{"compound": "B1 C3 Nb6", "space_group": "C2, no. 5", "system": "neutral antisite B on the C sublattice (BC) (next to 1 C and 8 Nb), 30-atom cell, from the pure elements", "method": "r2SCAN meta-GGA", "energy of formation [eV]": -1.12}